diamond cubic Si in Fd-3m, Zn-Fe pair (Zn_{Si}–Fe_{i}), charge -1, spin 3/2, about C3v symmetry, nucleus: Fe with 1 Zn at 2.46 Å and 9 Si at 2.46 to 2.81 Å, part of the defect and with the most spin by DD-PBE0 on HSE06 geometries => net spin on the atom (in its Voronoi cell) 2.571 electrons